We ran optB86b-vdW on r2SCAN geometries on Zn dissolved in ZrSi2 (zirconium disilicide) (Cmcm, orthorhombic) (rich limits set by the pure elements or spontaneous vacancies, ignoring other compounds) (remark: the same calculation in r2SCAN missed its lab check) and found that its Q (V_Si mechanism, equilibrium, Zr-rich, from the most stable site) is 1.41 eV and its equilibrium activation energy Q for diffusion via Si vacancies in the Si-rich limit, measured from its lowest-energy site is 2.41 eV.